Task: estimate the r²SCAN result for TcThBa2O6 (space group Fm-3m).
Answer: average Bader charge of Ba 1.58 e, average Bader charge of Th 2.63 e, average Bader charge of Tc 2.13 e and average Bader charge of O -1.32 e

Q: What does r²SCAN give for Ga2Ni2Pr3 (space group Pbcm)?
A: The average Bader charge of Pr is 1.19 e, the average Bader charge of Ni is -0.87 e and the average Bader charge of Ga is -0.92 e.

Q: What does r²SCAN+U give for V4MgO9 (space group P4/n)?
A: The average Bader charge of Mg is 1.80 e, the average Bader charge of V is 2.11 e and the average Bader charge of O is -1.14 e.

Q: What does r²SCAN give for Ca3Se2O6I2 (space group C2/c)?
A: The average Bader charge of Ca is 1.63 e, the average Bader charge of Se is 2.03 e, the average Bader charge of I is -0.74 e and the average Bader charge of O is -1.25 e.

Q: What does r²SCAN give for AlRbSiO4 (space group P6_3)?
A: The average Bader charge of Rb is 0.88 e, the average Bader charge of Al is 2.58 e, the average Bader charge of Si is 3.34 e and the average Bader charge of O is -1.70 e.

Task: estimate the r²SCAN result for germanium dioxide (space group Ama2).
Answer: average Bader charge of Ge 2.55 e and average Bader charge of O -1.27 e

Q: What does r²SCAN give for Sn14Ni3La6 (space group Pmm2)?
A: The average Bader charge of La is 1.39 e, the average Bader charge of Ni is -0.58 e and the average Bader charge of Sn is -0.47 e.

Q: What does r²SCAN+rVV10 give for UCe2Se4 (space group I-42d)?
A: The average Bader charge of Ce is 1.67 e, the average Bader charge of U is 1.71 e and the average Bader charge of Se is -1.26 e.

Task: estimate the r²SCAN+rVV10 result for Sn5AsSe4 (space group I4/m).
Answer: average Bader charge of Sn 0.88 e, average Bader charge of As -0.84 e and average Bader charge of Se -0.89 e

Q: What does r²SCAN give for Mg4Zn3Ga (space group R-3m)?
A: The average Bader charge of Mg is 1.55 e, the average Bader charge of Zn is -1.47 e and the average Bader charge of Ga is -1.77 e.

Q: What does r²SCAN+U give for Ni5NbP6O24 (space group R3)?
A: The average Bader charge of Ni is 1.50 e, the average Bader charge of Nb is 2.97 e, the average Bader charge of P is 3.89 e and the average Bader charge of O is -1.41 e.

Q: What does r²SCAN give for Al3Ni2Sc (space group P6/mmm)?
A: The average Bader charge of Sc is 1.60 e, the average Bader charge of Ni is -2.79 e and the average Bader charge of Al is 1.33 e.